## cubic InTi6Sb (space group Pm-3, No. 200)
DFT (r2SCAN) results
magnetic moment: 0.87 μB/atom

## orthorhombic Al4CaSr (space group Imm2, No. 44)
DFT (r2SCAN) results
magnetic moment: 0.00 μB/atom

## orthorhombic AlLa3Ge (space group Fmmm, No. 69)
DFT (r2SCAN) results
magnetic moment: 0.00 μB/atom

## tetragonal ZnBeGe2As4 (space group I-42m, No. 121)
DFT (r2SCAN) results
magnetic moment: 0.00 μB/atom

## CuAlTe2 (space group I-42d)
DFT (r2SCAN) results
magnetic moment: 0.00 μB/atom

## tetragonal ZnNi4La2Ge3 (space group P-4m2, No. 115)
DFT (r2SCAN) results
magnetic moment: 0.00 μB/atom

## monoclinic Hf2Y2N3 (space group C2/m, No. 12)
DFT (r2SCAN) results
magnetic moment: 0.00 μB/atom

## Ti3NbC4 (space group Pm-3m)
DFT (r2SCAN) results
magnetic moment: 0.00 μB/atom

## tetragonal Ga2V6N (space group I4/mmm, No. 139)
DFT (r2SCAN) results
magnetic moment: 0.00 μB/atom

## brannerite-type V2ZnO6 (space group C2/m, No. 12)
DFT (r2SCAN) results
magnetic moment: 0.00 μB/atom

## triclinic Pd13Ni2 (space group P-1, No. 2)
DFT (r2SCAN) results
magnetic moment: 0.45 μB/atom

## zinc-blende GaN (space group F-43m)
r2SCAN+rVV10 results
magnetic moment: 0.00 μB/atom

## orthorhombic Mg4OSe3 (space group Pmn21, No. 31)
DFT (r2SCAN) results
magnetic moment: 0.00 μB/atom

## MnNi7 (space group Fm-3m)
DFT (r2SCAN) results
magnetic moment: 1.07 μB/atom

## orthorhombic Bi4Se3S3 (space group Pmc21, No. 26)
r2SCAN+D4 results
magnetic moment: 0.00 μB/atom

## orthorhombic CoFeB2 (space group Pmc21, No. 26)
DFT (r2SCAN) results
remark: the magnetic order is undecided
magnetic moment: 0.00 μB/atom